Computed values

orthorhombic NaMg2InTe4 (Pmn2_1) by the study of doping limits (r2SCAN+rVV10, against HSE06's band edges) -> E_pin(p-type) − E_VBM 1.03 eV, n-type pinning energy below the CBM 0.80 eV, lesser of the p-type doping limit above EV and the n-type doping limit below EC 0.80 eV
beta-calcium tetraborate by r2SCAN -> heat of formation -2.8 eV/atom [lab value: CaB4O7 (amorphous): formation enthalpy = -786.2 kcal/mol (298 K, glass)]
trigonal K2Y4C6Te5 (P-3m1) by r2SCAN+rVV10 -> incompressibility 70 GPa
triclinic Cs3Co2NbN4 (P-1) by r2SCAN -> density ρ 4.79 g/cm³, E_coh 4.09 eV/atom
triclinic AgTa2F12 (P-1) by r2SCAN+rVV10 -> density ρ 5.54 g/cm³, energy above the convex hull of competing phases -10 meV/atom, E_coh 5.07 eV/atom
monoclinic SrRu2O4 (P2_1/m), (201) facet by r2SCAN -> vacuum work function 3.0 eV
Ag25Bi3O18 (P-3) by HSE06 -> computed energy gap 1.1 eV
rhombohedral MgHfSi2Te6 (R3) by HSE06 -> computed energy gap 1.8 eV
La2ZrO5 (Pnma) by r2SCAN -> heat of formation -3.7 eV/atom
trigonal Ni2Po (P-3m1) by r2SCAN -> density ρ 9.72 g/cm³, E_coh 3.79 eV/atom, DOS at the Fermi level 0.792 per eV per atom
monoclinic Hg2ReO5 (P2_1/c) by r2SCAN -> density ρ 7.09 g/cm³, energy above the convex hull of competing phases 6 meV/atom, E_coh 4.02 eV/atom
orthorhombic ZnBeScAlO5 (Pbam), (001) facet by r2SCAN -> surface energy per unit area 1.4 J m⁻²
rhombohedral Bi2Ge3Te6 (R3m) by optB86b-vdW -> net magnetic moment μ 0.0 μB/atom
hexagonal NiPdTe3 (P6_3mc) by r2SCAN+rVV10 -> heat of formation -0.3 eV/atom
TiAl2Ge (I-4m2) by LDA -> heat of formation -0.4 eV/atom
K2MgZnAs2 (Ibam), K vacancy by the study of a defect (r2SCAN+rVV10, against HSE06's band edges) -> defect formation energy at mid-gap under the most favorable growth conditions 0.13 eV
monoclinic Ag2HgGeSe3S (Cm), interstitial H atom by the study of a defect (r2SCAN+rVV10, against HSE06's band edges) -> defect formation energy at mid-gap under the most favorable growth conditions 0.95 eV
Mg6PtHf5I36 (P321) by HSEsol -> cell volume per atom 38 Å³/atom
rhombohedral RbGeP (R3m) by HSE06+D3 -> computed smallest direct gap 1.70 eV, bandgap calculated with spin–orbit coupling (SOC) 1.23 eV, density ρ 4.13 g/cm³, energy above the convex hull of competing phases 47 meV/atom
monoclinic HfSnO4 (P2/c) by r2SCAN+rVV10 -> net magnetic moment μ 0.0 μB/atom
tetragonal CO2 (carbon dioxide) (I-42d) by r2SCAN -> density ρ 3.22 g/cm³, energy above the convex hull of competing phases 412 meV/atom, E_coh 5.38 eV/atom [lab value: CO2 (dry ice, Pa-3): density = 1.563 g/cm³]
hexagonal Ti4Mn3Fe3Ni2 (P-6m2) by r2SCAN -> cell volume per atom 14 Å³/atom
monoclinic TlGa3(BO3)4 (P2/c) by r2SCAN+rVV10 -> electron DOS mass 0.66 m_e, m*_DOS,h 2.42 m_e, closest approach in energy of the next band to the lowest conduction band in the vicinity of the CBM 1.40 eV, lightest principal electron mass 0.54 m_e, electron effective mass in the heaviest direction 1.02 m_e, magnitude of the exchange splitting of the conduction band edge 0.00 eV
orthorhombic CaRh2B2 (Fddd) by r2SCAN+rVV10 -> net magnetic moment μ 0.0 μB/atom